formula & case & method & remark & quadrupole coupling C_Q of ¹⁷O [MHz] & field-gradient asymmetry η \\
\hline
a-InGaZnO$_4$ obtained at a quenching rate of 270 K ps⁻¹ & O atom (of a hydroxyl; neighbours Zn at 2.00 Å (which has 5 O), Ga at 2.05 Å (6 O), In at 2.25 Å (6 O); H at 0.975 Å; 0.97 Å from the defect) at interstitial H (charge -1; as a hydroxyl; nearest metals Zn at 2.5 Å, Ga at 2.8 Å, In at 2.9 Å, Zn at 3.0 Å and Ga at 3.1 Å) & r2SCAN & such values missed their lab check; a learned potential made the glass; metals trap two of the electrons, and in HSE06 such forms are almost never as stable as charge +1; includes a lasting rearrangement of the glass & -6.62 & 0.14 \\